Calculations on ZnGa₂Te₂S₂ (P1, #1) with r2SCAN+rVV10 and r2SCAN yield a maximum squared thickness-shear coupling factor of 0.6 %, a maximum e31,f of a clamped film of 0.11 C/m² and a largest piezoelectric energy harvesting (PEH) figure of merit of 0.14 GPa.
Calculations on Ba₂MgSb₂ (Cmc2₁, #36) with r2SCAN+rVV10 and r2SCAN yield a maximum squared thickness-shear coupling factor of 7.8 %, a maximum e31,f of a clamped film of 0.58 C/m² and a largest piezoelectric energy harvesting (PEH) figure of merit of 2.5 GPa.
Calculations on CrV₂MoO₆ (R3, #146) with r2SCAN+U and HSE06 yield a maximum squared thickness-shear coupling factor of 0.6 %, a maximum e31,f of a clamped film of 0.54 C/m² and a largest piezoelectric energy harvesting (PEH) figure of merit of 2.4 GPa.
Calculations on NiCO₄ (P2₁, #4) with r2SCAN+U and HSE06 yield a maximum squared thickness-shear coupling factor of 0.3 %, a maximum e31,f of a clamped film of 0.21 C/m² and a largest piezoelectric energy harvesting (PEH) figure of merit of 0.6 GPa.